Computed values

1. Zn2PbSn (Pm): PBE mass density 8.196 g cm⁻³, ⟨d_NN⟩ 2.797 Å, cell length a 4.165 Å, b 4.176 Å, c 5.679 Å, cell angle beta (conventional cell) 110.5 deg
2. SiC4 (R3m), -1% biaxial strain in the (0001) plane: PBE volume per atom 7.5 Å³ per atom
3. W4Se7S, ultrathin sheet: PBE0@PBE computed E_gap 2.81 eV
4. KNbO3 (Pm-3m): PBEsol0 computed E_gap 3.36 eV
5. Ge2TiSnO6 (I4mm), at 6 GPa: PET-MAD-S 1.6 (machine-learned potential) volume per atom 12.4 Å³ per atom
6. GaS, ultrathin sheet, fixed GaSe cell: PET-MAD-S 1.6 (machine-learned potential) lowest Γ-point phonon frequency excluding acoustic modes (imaginary reported as negative) 66.62 1/cm
7. MgZnAl4O8 (F-43m), at 5 GPa: HSE06@PBE computed minimum vertical band gap 6.380 eV
8. tetragonal BaFe2As2: PBEsol cell length a 3.909 Å, c 12.34 Å, mass density 7.028 g cm⁻³, ⟨d_NN⟩ 2.502 Å, shortest As–neighbor distance in the first coordination shell 2.291 Å, distance from As to its farthest first-shell neighbor 2.291 Å [experiment: a = 3.962, c = 13.017 Å (ThCr2Si2 type, 298 K)]